DFT results

Q: What does PBE0-D3(BJ)//ωB97X-D3(BJ) give for gaseous Zn(OH)(iPr-amd) (name: (N,N'-diisopropylacetamidinato)(hydroxo)zinc) (remark: not checked against measurements; the ion is at best metastable; a dipole-bound anion wouldn't show in this basis)?
A: The adiabatic electron affinity EA_ad is -0.18 eV.

Q: What does CCSD(T)//ωB97X-D3(BJ) give for gaseous SiHFBrI (name: bromofluoroiodosilane) (remark: not checked against measurements)?
A: The adiabatic electron affinity EA_ad is 0.89 eV and the negative-ion vertical detachment energy is 2.53 eV.

Task: estimate the ωB97M-V//ωB97X-D3(BJ) result for gaseous NbOCl2 (name: dichlorooxoniobium) (remark: not checked against measurements; a ground state's spin is unsure).
Answer: adiabatic electron affinity EA_ad 2.16 eV and negative-ion vertical detachment energy 2.44 eV

Q: What does r2SCAN-D4//ωB97X-D3(BJ) give for gaseous SeCl4 (name: selenium tetrachloride) (remark: this method's mean absolute error is over its lab check's limit)?
A: The adiabatic electron affinity EA_ad is 3.82 eV.

Task: estimate the CCSD(T)//ωB97X-D3(BJ) result for gaseous NiF (name: nickel monofluoride) (remark: not checked against measurements; a ground state's spin is unsure; an electronic state is unsure).
Answer: adiabatic electron affinity EA_ad 1.41 eV

Task: estimate the r2SCAN-D4//ωB97X-D3(BJ) result for gaseous Ta(NtBu)(NH2)3 (name: triamido(tert-butylimido)tantalum) (remark: not checked against measurements; the ion is at best metastable).
Answer: adiabatic electron affinity EA_ad -0.36 eV and negative-ion vertical detachment energy 0.64 eV

Q: What does PBE0-D3(BJ)//ωB97X-D3(BJ) give for gaseous ZnEt2(NHMe2) (name: (dimethylamine)diethylzinc) (remark: not checked against measurements; the ion is at best metastable; a dipole-bound anion wouldn't show in this basis)?
A: The electron affinity (adiabatic, anion in loosely held pieces) is -0.59 eV.

Q: What does PBE0-D3(BJ)//ωB97X-D3(BJ) give for gaseous CF3CN (name: trifluoroacetonitrile) (remark: this method's mean absolute error is over its lab check's limit)?
A: The adiabatic electron affinity EA_ad is 0.16 eV.

Q: What does ωB97M-V//ωB97X-D3(BJ) give for gaseous PMe(NHMe) (name: methyl(methylamido)phosphorus) (remark: not checked against measurements)?
A: The adiabatic electron affinity EA_ad is 0.40 eV.

Task: estimate the ωB97M-V//ωB97X-D3(BJ) result for gaseous BMe2Br (name: bromodimethylborane) (remark: not checked against measurements; the ion is at best metastable).
Answer: adiabatic electron affinity EA_ad -0.30 eV and negative-ion vertical detachment energy 0.58 eV

Q: What does ωB97M-V//ωB97X-D3(BJ) give for gaseous Hf(SiMe3)Cl2 (name: dichloro(trimethylsilyl)hafnium) (remark: not checked against measurements; a ground state's spin is unsure)?
A: The adiabatic electron affinity EA_ad is 1.15 eV.

Task: estimate the ωB97M-V//ωB97X-D3(BJ) result for gaseous SiH2ClBr (name: bromochlorosilane) (remark: not checked against measurements).
Answer: adiabatic electron affinity EA_ad 0.47 eV and negative-ion vertical detachment energy 2.54 eV

Task: estimate the CCSD(T)//ωB97X-D3(BJ) result for gaseous CoO (name: cobalt monoxide) (remark: not checked against measurements; a ground state's spin is unsure).
Answer: adiabatic electron affinity EA_ad 1.56 eV and negative-ion vertical detachment energy 1.69 eV

Task: estimate the B2GP-PLYP-D3(BJ)//ωB97X-D3(BJ) result for gaseous MoH (name: molybdenum monohydride) (remark: not checked against measurements; a ground state's spin is unsure; spin-contaminated).
Answer: adiabatic electron affinity EA_ad 0.41 eV and negative-ion vertical detachment energy 0.41 eV

Task: estimate the PBE0-D3(BJ)//ωB97X-D3(BJ) result for gaseous Si(CF3)Cl (name: chloro(trifluoromethyl)silicon) (remark: this method's mean absolute error is over its lab check's limit).
Answer: adiabatic electron affinity EA_ad 1.86 eV

Task: estimate the PBE0-D3(BJ)//ωB97X-D3(BJ) result for gaseous NiMe (name: methylnickel) (remark: not checked against measurements; a ground state's spin is unsure).
Answer: adiabatic electron affinity EA_ad 0.47 eV and negative-ion vertical detachment energy 0.52 eV

Task: estimate the ωB97M-V//ωB97X-D3(BJ) result for gaseous BS (name: boron monosulfide).
Answer: adiabatic electron affinity EA_ad 2.41 eV

Task: estimate the r2SCAN-D4//ωB97X-D3(BJ) result for gaseous Si(tBu)F2 (name: (tert-butyl)difluorosilicon) (remark: this method's mean absolute error is over its lab check's limit).
Answer: adiabatic electron affinity EA_ad 1.53 eV

Q: What does r2SCAN-D4//ωB97X-D3(BJ) give for gaseous Co(C2H4)2 (name: bis(ethylene)cobalt) (remark: not checked against measurements)?
A: The adiabatic electron affinity EA_ad is 0.36 eV and the negative-ion vertical detachment energy is 0.84 eV.

Task: estimate the ωB97M-V//ωB97X-D3(BJ) result for gaseous ZrCl3(NH3) (name: amminetrichlorozirconium) (remark: not checked against measurements).
Answer: adiabatic electron affinity EA_ad 0.93 eV

Q: What does ωB97M-V//ωB97X-D3(BJ) give for gaseous GaMe2(NiPr2) (name: (diisopropylamido)dimethylgallium) (remark: not checked against measurements; the ion is at best metastable)?
A: The adiabatic electron affinity EA_ad is -0.24 eV and the negative-ion vertical detachment energy is 0.59 eV.

Q: What does ωB97M-V//ωB97X-D3(BJ) give for gaseous C7H4F3 (SMILES FC(F)(F)c1[c]cccc1) (remark: not checked against measurements)?
A: The adiabatic electron affinity EA_ad is 1.80 eV.

Q: What does r2SCAN-D4//ωB97X-D3(BJ) give for gaseous B(SMe)3 (name: tris(methanethiolato)borane) (remark: not checked against measurements; the ion is at best metastable)?
A: The adiabatic electron affinity EA_ad is -0.17 eV and the negative-ion vertical detachment energy is 0.94 eV.

Task: estimate the ωB97M-V//ωB97X-D3(BJ) result for gaseous 1,2,4,5-C6H2F4 (name: 1,2,4,5-tetrafluorobenzene) (remark: the ion is at best metastable).
Answer: adiabatic electron affinity EA_ad -0.21 eV

Task: estimate the ωB97M-V//ωB97X-D3(BJ) result for gaseous InMe2(Me-amd) (name: (N,N'-dimethylacetamidinato)dimethylindium) (remark: not checked against measurements; the ion is at best metastable).
Answer: adiabatic electron affinity (anion optimises to a rearranged structure) -0.37 eV and vertical detachment energy of the rearranged negative ion 1.79 eV

Task: estimate the r2SCAN-D4//ωB97X-D3(BJ) result for gaseous CrO (name: chromium monoxide) (remark: not checked against measurements; a ground state's spin is unsure).
Answer: adiabatic electron affinity EA_ad 1.25 eV and negative-ion vertical detachment energy 1.32 eV

Q: What does r2SCAN-D4//ωB97X-D3(BJ) give for gaseous TeH(SiMe3) (name: hydrido(trimethylsilyl)tellurium) (remark: not checked against measurements; the ion is at best metastable)?
A: The adiabatic electron affinity EA_ad is -0.05 eV and the negative-ion vertical detachment energy is 1.50 eV.

Q: What does ωB97M-V//ωB97X-D3(BJ) give for gaseous N2F4 (name: tetrafluorohydrazine) (remark: not checked against measurements)?
A: The electron affinity (adiabatic, anion in loosely held pieces) is 2.04 eV.

Task: estimate the CCSD(T)//ωB97X-D3(BJ) result for gaseous CoI(CO)2 (name: dicarbonyliodocobalt) (remark: not checked against measurements).
Answer: adiabatic electron affinity EA_ad 2.13 eV

Task: estimate the ωB97M-V//ωB97X-D3(BJ) result for gaseous PtMe2(cod) (name: (1,5-cyclooctadiene)dimethylplatinum) (remark: not checked against measurements; more diffuse functions might bind the anion more; the ion is at best metastable; a dipole-bound anion wouldn't show in this basis).
Answer: adiabatic electron affinity EA_ad -0.19 eV

Task: estimate the B2GP-PLYP-D3(BJ)//ωB97X-D3(BJ) result for gaseous Y(iPr-fmd)2 (name: bis(N,N'-diisopropylformamidinato)yttrium) (remark: not checked against measurements; a ground state's spin is unsure; more diffuse functions might bind the anion more; the ion is at best metastable).
Answer: adiabatic electron affinity EA_ad -0.16 eV and negative-ion vertical detachment energy 0.07 eV

Task: estimate the PBE0-D3(BJ)//ωB97X-D3(BJ) result for gaseous MnBr(CO) (name: bromo(carbonyl)manganese) (remark: not checked against measurements; the ion may have a lower form).
Answer: adiabatic electron affinity EA_ad 1.28 eV and negative-ion vertical detachment energy 1.59 eV